In2AlAs3 in I-4m2, No. 119 by r2SCAN+rVV10 and r2SCAN → elastic constant (C11) 117 GPa, elastic constant (C12) 29.2 GPa, elastic constant (C13) 51.2 GPa, elastic constant (C33) 93.3 GPa, elastic constant (C44) 43.0 GPa, elastic constant (C66) 22.0 GPa
BaPt3Cu2 in P6/mmm, No. 191 by PBEsol + spin-orbit coupling → phonon energy below which half of the resistivity at 77 K lies 10 meV